First-principles data

formula, space group, case, theory, remark, result, experiment
scandium indium nitride Sc₂In₃N₅, "R3m, #160", -, r2SCAN+D3(BJ)-ATM+SOC, -, electron effective mass 0.18 mₑ, -
lanthanum iridium arsenide LaIrAs₂, "R-3m, #166", "(11-20)-oriented surface, 10.2-Å-thick slab", r2SCAN, -, surface energy 1.21 J/m², -
Pd₄La₂Ge₃Si, "P-4m2, #115", "silver dopant on a palladium site (site 1 of 3), sublattice concentration 1/16", optB88-vdW, doubtful: it includes the strain energy of another functional's geometry, substitution energy 0.95 eV, -
Ta3Mo, I4/mmm, "(100) surface, 6.9 Å film", LDA, doubtful, average DOS within approximately ±0.2 eV of the Fermi level 1.162 states/eV per atom, -
alpha-MoB₂ (11-20), "P6/mmm, #191", 7.5-Å-thick slab, PBEsol, -, surface energy 2.60 J/m², -
MnFeZnAl intermetallic, "Pmmm, #47", -, PBEsol, -, Hill-averaged Poisson ratio 0.313; longitudinal wave velocity of the polycrystalline aggregate 5.831 km/s; transverse acoustic velocity vT in polycrystalline form 3.044 km/s; Debye temperature derived from elastic moduli 438.3 K, -
Ti₃Ir intermetallic, "Immm, #71", "(010)-oriented surface, 8.8-Å-thick slab", HSE06, -, calculated energy band gap 0.00 eV, "bulk Ti3Ir (A15, Pm-3n): band gap 0 eV (a metal, no gap)"
Fe₂NiAl₃ intermetallic, "P4/mmm, #123", "indium dopant on an aluminum site (next to 6 Al and 8 Fe), sublattice concentration 1/12", PBEsol, -, average DOS within approximately ±0.4 eV of the Fermi level 0.834 states/eV per atom; electron spin polarization in an energy window around EF -35.24 %; total magnetization of the cell 3.257 μB; highest spin moment of any atom 0.444 μB, -